Formula, Symmetry, System, Theory, Remark, Density of states within about 0.2 eV of the Fermi level [states/eV per atom]
AgAu4Pt(110), "Cmc21, orthorhombic", 8.4 Å thin film, r2SCAN+SOC, doubtful, 0.445